1. perovskite SrTiO3 with 1 Ti replaced by In and 1 O by F in a supercell of 4 formula units, lowest arrangement found, stress-free, space group P1, pseudocubic axes a ≤ b ≤ c: DFT (PBEsol) (remark: not checked against measurements; the cell is polar, so this may be a frozen ferroelectric's response; omits the quantum motion that keeps real SrTiO3 non-polar; includes local shifts around the defects) ionic polarization from formal charges 9.7 μC/cm²
2. WSi2 (I4/mmm, #139), substrate-free layer, 0.45 nm thick, parallel to the (110) plane, 2 atomic layers: r2SCAN meta-GGA relaxed interlayer spacing (layers 1 and 2 from the top) 2.277 Å
3. wurtzite GaN with In on 16.7% of the cation sites, stress-free, one quasi-random Ga40In8N48 cell, uniform polarization reversal through the layered hexagonal structure: HSE06 on r2SCAN+rVV10 geometries computed band gap (at the transition state) 2.29 eV
4. an O vacancy near the interface of amorphous Al2O3 on amorphous InGaZnO4, 3.2 Å into the amorphous Al2O3 from interface 1, at a site bonded to 4 Al: HSE06 hybrid DFT (remark: one site in one model) net spin moment (charge state 0) 0.00 μB, shortest distance across the vacancy, Al-Al (charge state 0) 2.68 Å
5. ordered Ge0.25Si0.75 (P-4m2, #115), nitrogen interstitial defect (N_i), an ordered alloy: DD-RSH-CAM distance from the N atom to its nearest neighbour, Si (charge +1) 1.71 Å, distance from the N atom to its nearest neighbour, Si (charge 0) 1.74 Å, distance from the N atom to its nearest neighbour, Si (charge -1) 1.64 Å
6. In2O3 in the amorphous phase, In atom (bonded to 6 O; 2.54 Å from the defect) at interstitial H (charge -1; as H on metal; nearest metals In at 1.8 Å, In at 2.3 Å, In at 2.5 Å, In at 2.5 Å and In at 3.2 Å): r2SCAN meta-GGA (remark: such values missed their lab check, which had only other elements; a learned potential made the glass; usually not the lowest form at this charge) quadrupole coupling C_Q of ¹¹⁵In 201 MHz, field-gradient asymmetry η 0.18
7. monoclinic HfO2, hydrogen–aluminum complex (H_i–Al_Hf), net spin 1 μB at charge -1 and 0 μB at charge -2, in a metastable form at charge -1: DD-r2SCAN (remark: one charge is never the lowest (negative U); it has rearranged away from the named sites; one vibration describes it poorly; the host also self-traps holes; such barriers missed their lab check, and real ones can be far lower) classical capture barrier from the configuration-coordinate curves (hole capture at charge -2) 0.71 eV, Marcus capture barrier (hole capture at charge -2) 0.25 eV
8. Pca2₁ ZrO2, (101) film at +3% biaxial strain, single domain, axis 1 the long one and 3 along the polarization as counted from fluorite: DFT (PBEsol) (remark: not checked against measurements) piezoelectric constant e31 -4.13 C/m², piezoelectric constant e32 -2.87 C/m², piezoelectric constant e15 -0.38 C/m², piezoelectric constant e24 0.88 C/m²
9. reaction Zn(C2H5)(dmap)* → Zn(dmap)* + C2H5* on Cu(111), dmap: 1-dimethylamino-2-propoxide: RPBE//rev-vdW-DF2 (remark: this method puts whole depositions too far uphill) reaction energy (each species adsorbed separately) 0.08 eV
10. single Cl_Si defect 1.4 Å beneath the Si-terminated NiSi2(111) surface, Cl relaxes off the site: RPBE on rescaled rev-vdW-DF2 geometries (remark: the same calculation in rev-vdW-DF2 missed its lab check on pure metals; metastable, as the impurity lies over 1 eV lower away from the site) substitution energy (Cl taken from gaseous HCl minus ½ H2, Si returned to solid Si) 3.41 eV, segregation energy (from the like site 4.6 Å deep, negative if this site is favored) -0.04 eV
11. an isolated pair of neutral Y and Nb atoms, lowest electronic state found, spin-unrestricted: scalar-relativistic r2SCAN expectation value of S² (0.8 Å apart) 0.00, expectation value of S² (0.9 Å apart) 0.00, expectation value of S² (1 Å apart) 2.01, expectation value of S² (1.1 Å apart) 2.01, expectation value of S² (1.2 Å apart) 2.00, expectation value of S² (1.3 Å apart) 1.01
12. a-Al2O3 (7.2 OH/nm²), reaction O-[C4H12NSi]* + MoF6 → O-MoF5* + [C4H12NSi]F at a full inhibitor layer of bis(dimethylamino)dimethylsilane (bound by SiMe2(NMe2)2 + H* → SiC4H12N* + C2H7N; 1.8 per nm²), 1.11 nm² cell: r2SCAN+rVV10 (remark: not checked against measurements; an unconfirmed saddle; one patch of a glass that a learned potential made; the slab has a lower form) transition-state energy (relative to the separated reactants) -0.31 eV
13. Al3Ti(110) slab with one Sb atom substituted at the Ti site 1.3 Å below its Al-terminated surface, Sb relaxes off the site: rev-vdW-DF2 (remark: this method missed its lab check on pure metals) substitution energy (Sb taken from gaseous SbH3 minus 3/2 H2, Ti returned to solid Ti) 0.15 eV, segregation energy (from the like site 4.0 Å deep, negative if this site is favored) -0.68 eV
14. wurtzite-type AlN with gadolinium substituted on 33.3% of the cation sites, (0001) film at -2% biaxial strain, one quasi-random Al32Gd16N48 cell, uniform polarization reversal through the layered hexagonal structure: r2SCAN meta-GGA (remark: not checked against measurements) switching barrier 460.6 meV per formula unit, energy of the reversed state relative to the start, with the dopants left in place 5.2 meV per formula unit
15. MgCuSn (F-43m, #216), r2SCAN structure: r2SCAN + Boltzmann transport with a constant mean free path (remark: not checked against measurements) transverse orbital magnetoresistance Δρ/ρ (averaged over three axes, with field times mean free path at 100 T nm) 0.81 %, transverse orbital magnetoresistance Δρ/ρ (averaged over three axes, with field times mean free path at 1000 T nm) 23 %, longitudinal orbital magnetoresistance Δρ/ρ (averaged over three axes, with field times mean free path at 100 T nm) 0.89 %, longitudinal orbital magnetoresistance Δρ/ρ (averaged over three axes, with field times mean free path at 1000 T nm) 19 %
16. initially bare Ag(100), after adsorbing 12.0 Cl per nm², reaction Cl(g) → Cl(surface), 1.33 nm² cell: rev-vdW-DF2//r2SCAN+rVV10 (remark: r2SCAN+rVV10 missed its lab check; a rebuilt layer, which a real surface needn't reach) mean reaction energy (from zero up to this coverage) -2.77 eV
17. the second transition state in the aqueous cleavage of the Si-O bond of SiH(OSiH3)2-OSiH3 (a cluster model of hydrogen silsesquioxane) by water, 3 further explicit waters, in pure water, associative path; at this point: H transfer: B3LYP-D4/C-PCM Si-O distance (bond to the leaving group) 1.763 Å, magnitude of the imaginary frequency 370 cm-1
18. gaseous IrCp(PH3), name: (cyclopentadienyl)(phosphine)iridium: B2GP-PLYP-D3(BJ)//ωB97X-D3(BJ) (remark: the singlet is spin-contaminated, so the true gap is probably about twice this) electronic energy of the singlet relative to the triplet 0.17 eV
19. gaseous VMe⁻, quartet, anion of: methylvanadium: ωB97X-D3(BJ) V-C distance 2.149 Å
20. Al7BN8 (Cm, #8), boron-site zirconium (Zr_B), an ordered alloy: r2SCAN with HSE06 band edges (remark: such peaks were too low in GaN; this method missed its lab check on levels) emission peak if radiative (hole capture at charge 0) 3.42 eV
21. amorphous Ga-Zn oxide (Ga:Zn = 1:1), O atom (bonded to 1 Ga and 3 Zn; 3.50 Å from the defect) at an O vacancy holding two H (charge +2; as one H on metal and a hydroxyl; the missing O was bonded to 2 Ga and 2 Zn; nearest metals Ga at 1.8 Å, Zn at 2.6 Å, Zn at 2.9 Å, Ga at 3.0 Å and Zn at 3.1 Å): HSE06 on r2SCAN geometries (remark: such values missed their lab check; a learned potential made the glass) quadrupole coupling C_Q of ¹⁷O 2.02 MHz
22. gas-phase reaction [InHMe2]2 → 2 InHMe2: ωB97M(2)//PBE0-D3(BJ) (remark: not checked against measurements) dissociation enthalpy at 298 K 98.3 kJ/mol
23. substitutional F on the O site in amorphous Ga-Zn-O (Ga:Zn = 5:1), at an O site originally bonded to Ga at 1.83 Å, Ga at 1.84 Å, Ga at 1.92 Å: DD-PBE0 (remark: a learned potential made the glass; not checked against measurements; one site in one model) reaction energy of filling the O vacancy (negative if favourable) (from ½F2, charge 0 when empty and +1 when filled, Fermi level at the conduction band minimum) -1.97 eV, reaction energy of filling the O vacancy (negative if favourable) (from ½F2, charge +2 when empty and +1 when filled, Fermi level at the conduction band minimum) -5.62 eV
24. (Gd, Ta)-codoped t-HfO2 (P42/nmc) with dopants on 6.25% and 6.25% of cation sites, respectively, stress-free, one quasi-random Hf28Gd2Ta2O64 cell: r2SCAN+rVV10 (remark: this method missed its lab check; the tetragonal cell is distorted, and is tetragonal only on average) energy relative to the polar Pca21 phase 52.8 meV per formula unit